Hf3TiN (space group Pm-3m); GGA-PBEsol; DOS near EF (about ±0.2 eV): 0.953 states/eV per atom; G_VRH: 94.73 GPa; Hill Young's modulus EH: 237.6 GPa; elastic stiffness constant C11: 278.9 GPa; elastic stiffness constant C12: 101.8 GPa; elastic stiffness constant C44: 99.11 GPa
CoTi₂H₂ (space group I4/mmm, tetragonal); r2SCAN+SOC; DOS near EF (about ±0.2 eV): 0.517 states/eV per atom; largest single-site spin moment (m_max): 1.370 μ_B; magnitude of the largest atomic orbital magnetic moment: 0.040 μ_B
MnRh2Al3 (space group P4/mmm); HSE06; DOS near EF (about ±0.2 eV): 0.218 states/eV per atom; spin polarization near EF: -29.10 %; G_VRH: 95.20 GPa; Hill Young's modulus EH: 233.7 GPa; elastic stiffness constant C11: 286.3 GPa; elastic stiffness constant C12: 68.16 GPa
GaIrHfMg (space group F-43m, cubic); LDA; DOS near EF (about ±0.2 eV): 0.397 states/eV per atom; average Fermi velocity: 4.524 10⁵ m/s
GaSbOS₂ (space group P4/nmm, tetragonal); rVV10; DOS near EF (about ±0.2 eV): 0.204 states/eV per atom
ZrCuSn (space group P63mc); SCAN; DOS near EF (about ±0.2 eV): 0.337 states/eV per atom
WSTe (space group P-3m1, trigonal), on the lattice of HfSTe; LDA; DOS near EF (about ±0.2 eV): 0.380 states/eV per atom
Mn₂EuP₂ (space group P-3m1, trigonal), on the lattice of EuMn2As2; GGA-PBEsol; DOS near EF (about ±0.2 eV): 1.025 states/eV per atom; spin polarization near EF: 37.94 %; largest single-site spin moment (m_max): 6.666 μ_B
RhVTa₂ (space group P4/mmm, tetragonal); HSE12; DOS near EF (about ±0.2 eV): 0.585 states/eV per atom; average Fermi velocity: 4.344 10⁵ m/s
AuSbSe₂ (space group R-3m, rhombohedral); GGA-PBEsol; DOS near EF (about ±0.2 eV): 0.320 states/eV per atom; average Fermi velocity: 8.692 10⁵ m/s; G_VRH: 20.25 GPa; Hill Young's modulus EH: 56.25 GPa; elastic stiffness constant C11: 115.4 GPa; elastic stiffness constant C12: 71.74 GPa
Si₄C₃Ge (space group Pmm2, orthorhombic), at 6 GPa; v2-sregTM; DOS near EF (about ±0.2 eV): 0.099 states/eV per atom
TiRu3 (space group P63/mmc), on the lattice of MoRu3; HISS (remark: doubtful); DOS near EF (about ±0.2 eV): 0.960 states/eV per atom
AlMgCu₆ (space group P-6m2, hexagonal); HSE06 (remark: doubtful); DOS near EF (about ±0.2 eV): 0.263 states/eV per atom
InZnHf₄N₂ (space group P-6m2, hexagonal); GGA-PBEsol; DOS near EF (about ±0.2 eV): 0.319 states/eV per atom; G_VRH: 97.33 GPa; Hill Young's modulus EH: 241.7 GPa; elastic stiffness constant C11: 288.5 GPa; elastic stiffness constant C12: 77.47 GPa; elastic stiffness constant C13: 106.2 GPa
1T-MnSe2 (space group P-3m1), +1.5% biaxial strain in the (0001) plane; MS-PBEl; DOS near EF (about ±0.2 eV): 0.234 states/eV per atom; average Fermi velocity: 4.388 10⁵ m/s; spin polarization near EF: 79.38 %; largest single-site spin moment (m_max): 3.328 μ_B; vs expt.: unstrained MnSe2 (cubic, Pa-3): ordered moment 5 μB (for Mn, 4.2 K)
YZrSn (space group P4/nmm); GGA-PBEsol; DOS near EF (about ±0.2 eV): 0.873 states/eV per atom; G_VRH: 33.73 GPa; Hill Young's modulus EH: 88.65 GPa; elastic stiffness constant C11: 104.3 GPa; elastic stiffness constant C12: 77.34 GPa; elastic stiffness constant C13: 47.82 GPa